## NaLiTa2O6 (space group Cmmm)
SevenNet-l3i5 (machine-learned potential) results
lowest optical phonon frequency at Γ (imaginary shown as negative): -192.2 1/cm

## GaAlAsSb (space group P3m1), +0.8% biaxial strain in the (0001) plane
LDA results
lowest optical phonon frequency at Γ (imaginary shown as negative): 50.76 1/cm

## In3SbP2 (space group I-4m2), -1.5% biaxial strain in the (110) plane
PET-OMat-S (machine-learned potential) results
lowest optical phonon frequency at Γ (imaginary shown as negative): 39.80 1/cm

## Ba₂InNbO₆ (space group P4/mmm), +3% biaxial strain in the (001) plane, other dimensions held
PBEsol results
lowest optical phonon frequency at Γ (imaginary shown as negative): -305.2 1/cm

## CoAg (space group P6̄m2)
PET-OMat-S (machine-learned potential) results
lowest optical phonon frequency at Γ (imaginary shown as negative): 84.40 1/cm

## InAl₂N₃ (space group P3m1)
PBEsol results
lowest optical phonon frequency at Γ (imaginary shown as negative): 105.2 1/cm

## LaScO₃ (space group I4/mcm)
SevenNet-0+D3(BJ) (machine-learned potential) results
lowest optical phonon frequency at Γ (imaginary shown as negative): -169.6 1/cm

## RuAl (space group P2₁3)
LDA results
lowest optical phonon frequency at Γ (imaginary shown as negative): 119.9 1/cm

## TiCrTe₂ (space group P3̄m1)
MACE-MPA-0 (machine-learned potential) results
remark: doubtful: it relaxed to a cell whose proportions differ from the given one's by over 8%
lowest optical phonon frequency at Γ (imaginary shown as negative): 119.0 1/cm

## ZrHfSiGe (space group Pmm2)
PET-MAD-S 1.6 (machine-learned potential) results
lowest optical phonon frequency at Γ (imaginary shown as negative): -102.1 1/cm

## RuTiS₄ (space group Cmmm)
PET-OMat-S (machine-learned potential) results
lowest optical phonon frequency at Γ (imaginary shown as negative): 27.89 1/cm

## CdZn3SeTe3 (space group P4/mmm)
PET-OMat-S (machine-learned potential) results
lowest optical phonon frequency at Γ (imaginary shown as negative): -102.5 1/cm

## wurtzite CdS (space group P6₃mc)
PBEsol results
lowest optical phonon frequency at Γ (imaginary shown as negative): 42.52 1/cm

## Cs₄ZnPAs (space group R3m)
MACE-MPA-0 (machine-learned potential) results
lowest optical phonon frequency at Γ (imaginary shown as negative): 23.33 1/cm

## BiSbSe2Te, sheet, +1.5% biaxial strain in its plane
LDA results
lowest optical phonon frequency at Γ (imaginary shown as negative): 48.20 1/cm

## Rb2PtCl4 (space group P4/mmm), on the lattice of Cs2PtCl4
PBE results
lowest optical phonon frequency at Γ (imaginary shown as negative): 33.16 1/cm

## MgGa₂S₂Se₂ (space group C2)
SevenNet-l3i5 (machine-learned potential) results
lowest optical phonon frequency at Γ (imaginary shown as negative): 81.59 1/cm

## Cd₅Zn₃S₇Se (space group P3m1)
Stillinger-Weber (force field) results
lowest optical phonon frequency at Γ (imaginary shown as negative): 31.15 1/cm

## InGaN₂ (space group P3m1), at 6 GPa
PBEsol results
lowest optical phonon frequency at Γ (imaginary shown as negative): 101.2 1/cm

## SrCdAsCl (space group Pmm2)
PBEsol results
lowest optical phonon frequency at Γ (imaginary shown as negative): 16.01 1/cm

## SrPbPCl, nanosheet
PET-OMat-S (machine-learned potential) results
lowest optical phonon frequency at Γ (imaginary shown as negative): 63.13 1/cm

## Mg₂InGaAl₂O₈ (space group Pm)
MACE-MPA-0 (machine-learned potential) results
lowest optical phonon frequency at Γ (imaginary shown as negative): 112.8 1/cm

## Ti3AlN4 (space group R-3m)
PBEsol results
lowest optical phonon frequency at Γ (imaginary shown as negative): 179.3 1/cm

## LiTl₂Bi₃Se₆ (space group C2/m)
PET-OMat-S (machine-learned potential) results
lowest optical phonon frequency at Γ (imaginary shown as negative): -80.68 1/cm